* SrTiO3 perovskite, (110) film clamped to the lattice of LaNiO3, space group Imm2: PBEsol (remark: not checked against measurements) softest optical mode frequency at Γ (20 atoms per cell, LO-TO splitting not included) 62 cm⁻¹, frequency of the hardest optical Γ mode in the 20-atom cell with no LO-TO correction 849 cm⁻¹
* SrTiO3 perovskite, (111) film coherently strained by +3% in plane, Cc space group: PBEsol (remark: not checked against measurements) softest optical mode frequency at Γ (20 atoms per cell, LO-TO splitting not included) 47 cm⁻¹, frequency of the hardest optical Γ mode in the 20-atom cell with no LO-TO correction 790 cm⁻¹
* perovskite SrTiO3 with 1 Ti replaced by Nb and 1 O by N in a supercell of 4 formula units, lowest-energy configuration found, zero stress, space group P1: PBEsol (remark: not checked against measurements) softest optical mode frequency at Γ (20 atoms per cell, LO-TO splitting not included) 41 cm⁻¹, frequency of the hardest optical Γ mode in the 20-atom cell with no LO-TO correction 900 cm⁻¹
* anatase TiO2 with 4 interstitial H and 1 Ti vacancy in 8 formula units, lowest-energy configuration found, zero stress, space group P1: PBEsol (remark: not checked against measurements) softest optical mode frequency at Γ (27 atoms per cell, LO-TO splitting not included) 70 cm⁻¹, frequency of the hardest optical Γ mode in the 27-atom cell with no LO-TO correction 3179 cm⁻¹
* Ruddlesden-Popper Sr2TiO4, (001) film clamped to the lattice of LaNiO3, space group I4/mmm: PBEsol (remark: not checked against measurements) softest optical mode frequency at Γ (28 atoms per cell, LO-TO splitting not included) 53 cm⁻¹, frequency of the hardest optical Γ mode in the 28-atom cell with no LO-TO correction 879 cm⁻¹
* TiO2/SnO2 superlattice (rutile phase, (110) stacking), fully relaxed P2/m cell, repeat of 2 + 1 cation layers: PBEsol (remark: not checked against measurements; the rutile cell can't hold a distortion that may lower it) softest optical mode frequency at Γ (36 atoms per cell, LO-TO splitting not included) 41 cm⁻¹, frequency of the hardest optical Γ mode in the 36-atom cell with no LO-TO correction 796 cm⁻¹
* anatase-type TiO2 containing 1 oxygen vacancy and 2 Ti-site La for every 12 formula units, lowest-energy configuration found, zero stress, space group P1: PBEsol (remark: not checked against measurements; the anatase cell is partly reconstructed) softest optical mode frequency at Γ (35 atoms per cell, LO-TO splitting not included) 56 cm⁻¹, frequency of the hardest optical Γ mode in the 35-atom cell with no LO-TO correction 864 cm⁻¹
* rutile TiO2 with 2 Y for Ti and 1 O vacancy in 24 formula units, lowest arrangement found, stress-free, space group P1: PBEsol (remark: not checked against measurements; the rutile cell can't hold a distortion that may lower it) softest optical mode frequency at Γ (71 atoms per cell, LO-TO splitting not included) 36 cm⁻¹, frequency of the hardest optical Γ mode in the 71-atom cell with no LO-TO correction 833 cm⁻¹
* rutile TiO2 with 1 Ti replaced by Al and 1 O by F in a supercell of 8 formula units, lowest-energy arrangement considered, -2% biaxial epitaxial strain, (001) film, space group Cm, No. 8: PBEsol (remark: not checked against measurements) softest optical mode frequency at Γ (24 atoms per cell, LO-TO splitting not included) 64 cm⁻¹, frequency of the hardest optical Γ mode in the 24-atom cell with no LO-TO correction 838 cm⁻¹
* perovskite SrTiO3 with 1 Y for Ti and 1 interstitial H in 8 formula units, lowest arrangement found, stress-free, space group P1: PBEsol (remark: not checked against measurements) softest optical mode frequency at Γ (41 atoms per cell, LO-TO splitting not included) 53 cm⁻¹, frequency of the hardest optical Γ mode in the 41-atom cell with no LO-TO correction 2735 cm⁻¹
* perovskite SrHfO3 with 1 Hf replaced by Sc and 1 O by F in a supercell of 8 formula units, lowest-energy configuration found, zero stress, space group P1: PBEsol (remark: not checked against measurements) softest optical mode frequency at Γ (40 atoms per cell, LO-TO splitting not included) 70 cm⁻¹, frequency of the hardest optical Γ mode in the 40-atom cell with no LO-TO correction 804 cm⁻¹
* Sc-doped rutile TiO2 with 4 Sc replacing Ti and 2 O vacancies per 8 formula units, lowest-energy configuration found, zero stress, space group P1: PBEsol (remark: not checked against measurements; the rutile cell is probably only metastable) softest optical mode frequency at Γ (22 atoms per cell, LO-TO splitting not included) 84 cm⁻¹, frequency of the hardest optical Γ mode in the 22-atom cell with no LO-TO correction 835 cm⁻¹
* rutile cell of 8 TiO2 formula units with 1 Ti replaced with Dy and 1 H inserted interstitially, lowest-energy configuration found, zero stress, space group P1: PBEsol (remark: not checked against measurements) softest optical mode frequency at Γ (25 atoms per cell, LO-TO splitting not included) 38 cm⁻¹, frequency of the hardest optical Γ mode in the 25-atom cell with no LO-TO correction 3300 cm⁻¹
* rocksalt MgO with 1 Mg replaced by Be in a supercell of 16 formula units, (001) film coherently strained by -1% in plane, Cm space group: PBEsol (remark: not checked against measurements) softest optical mode frequency at Γ (32 atoms per cell, LO-TO splitting not included) 188 cm⁻¹, frequency of the hardest optical Γ mode in the 32-atom cell with no LO-TO correction 680 cm⁻¹
* perovskite SrHfO3, (110) film at +2% biaxial strain, space group Pnma: PBEsol (remark: not checked against measurements) softest optical mode frequency at Γ (20 atoms per cell, LO-TO splitting not included) 87 cm⁻¹, frequency of the hardest optical Γ mode in the 20-atom cell with no LO-TO correction 787 cm⁻¹
* Ruddlesden–Popper (RP) compound Ba2ZrO4, (001)-oriented film under 0% biaxial strain, space group P42/ncm: PBEsol (remark: not checked against measurements; functionals give different space groups) softest optical mode frequency at Γ (28 atoms per cell, LO-TO splitting not included) 31 cm⁻¹, frequency of the hardest optical Γ mode in the 28-atom cell with no LO-TO correction 771 cm⁻¹